Calculated properties

Ti2Ga (Cmcm), Hf atom occupying a Ti lattice site (next to 6 Ga and 6 Ti), with 12.5% hafnium by GGA-PBEsol → DOS within ~0.4 eV of EF 0.992 states/eV per atom
D019 WIr3 (P63/mmc) by WC → DOS within ~0.4 eV of EF 0.565 states/eV per atom
Ti6Ge2Si (P31m), neutral antisite Ti on the Ge sublattice, periodic cell with 54 atoms by GGA-PBEsol → DOS within ~0.4 eV of EF 0.750 states/eV per atom
AlB2-type hafnium diboride (P6/mmm), Mo atom occupying a Hf lattice site, 1 of 8 replaced by LDA → DOS within ~0.4 eV of EF 0.169 states/eV per atom
BaCo2S3 (Cmcm), As substituting for S (4-fold site), 1 in 12 by HSE (remark: doubtful: the run may have ended in a false, metastable or unconverged electronic or spin state) → DOS within ~0.4 eV of EF 0.061 states/eV per atom, degree of spin polarisation around EF 38.18 %
La2FeZnO6 (R-3), neutral antisite Fe on the Zn sublattice, periodic cell with 40 atoms by r²SCAN+SOC → DOS within ~0.4 eV of EF 0.158 states/eV per atom, M_tot per cell 18.01 μB, largest local magnetic moment (spin contribution) 3.760 μB, maximum absolute m_orb over all atomic sites 0.010 μB
Pt7Pd (Fm-3m) by optB86b-vdW → DOS within ~0.4 eV of EF 1.562 states/eV per atom
Ba2WAlO6 (I4/mmm) by BEEF-vdW → DOS within ~0.4 eV of EF 0.470 states/eV per atom
Ba3FeSb2O6 (P-3m1) by HSE (remark: not the ground state) → DOS within ~0.4 eV of EF 0.191 states/eV per atom, degree of spin polarisation around EF 11.96 %, largest local magnetic moment (spin contribution) 3.567 μB
L12 Ni3Sn, vanadium atom occupying a Ni lattice site, 1 of 24 replaced by HSEsol (remark: doubtful: the cells may be in different spin or electronic states, so their differences needn't come from the stated change) → DOS within ~0.4 eV of EF 0.259 states/eV per atom, M_tot per cell 10.72 μB
Fe2AgS3 (Cmce) by r²SCAN+rVV10 → DOS within ~0.4 eV of EF 0.708 states/eV per atom
Y6BiSe5 (C2/m) by r²SCAN → DOS within ~0.4 eV of EF 0.436 states/eV per atom
Ti2Ir2Co2ZnIn (P-4m2), Sn atom occupying an In lattice site, 1 of 4 replaced by mBEEF → DOS within ~0.4 eV of EF 0.362 states/eV per atom, degree of spin polarisation around EF 42.56 %, M_tot per cell 5.589 μB, largest local magnetic moment (spin contribution) 1.285 μB
TiNbO4 (Cm), N atom occupying an O lattice site (site 7 of 9), with 4.17% nitrogen by GGA-PBEsol (remark: doubtful: the result may have an error that comes from the set-up or the analysis) → DOS within ~0.4 eV of EF 0.351 states/eV per atom
Zr5Pb3S (P6_3/mcm), P atom occupying a S lattice site, 1 of 4 replaced by GGA-PBEsol → DOS within ~0.4 eV of EF 0.545 states/eV per atom
Al4N2PAs (R3m), neutral As-on-Al antisite (site 4 of 4), 32-atom cell by r²SCAN → DOS within ~0.4 eV of EF 0.102 states/eV per atom
CaCu2Zn9 (P6/mmm) by r²SCAN+D3(BJ) → DOS within ~0.4 eV of EF 0.235 states/eV per atom
Pd4Si (Fdd2) by optB88-vdW → DOS within ~0.4 eV of EF 0.486 states/eV per atom
Ca2Ni3GaGe4 (P-4m2), neutral Ni vacancy (4-fold site), periodic cell with 30 atoms by r²SCAN+rVV10 → DOS within ~0.4 eV of EF 0.403 states/eV per atom
MgSc3N (Pm-3m), neutral Mg vacancy, 35-atom cell by GGA-PBEsol → DOS within ~0.4 eV of EF 0.906 states/eV per atom
Hf2TiNbSi8 (C222) by r²SCAN+SOC → DOS within ~0.4 eV of EF 0.251 states/eV per atom
Cr3Mn3Te8 (R-3m) by optPBE-vdW → DOS within ~0.4 eV of EF 0.594 states/eV per atom, degree of spin polarisation around EF -6.90 %, largest local magnetic moment (spin contribution) 4.087 μB
L12 Pt3Al, Cr atom occupying an Al lattice site, 1 of 8 replaced by r²SCAN → DOS within ~0.4 eV of EF 0.659 states/eV per atom, degree of spin polarisation around EF 14.11 %, M_tot per cell 3.217 μB, largest local magnetic moment (spin contribution) 3.162 μB
dicobalt germanide (Co2Ge) (P4/nmm), In atom occupying a Ge lattice site, 1 of 8 replaced by HSE → DOS within ~0.4 eV of EF 0.277 states/eV per atom, degree of spin polarisation around EF 11.45 %, M_tot per cell 28.58 μB, largest local magnetic moment (spin contribution) 2.098 μB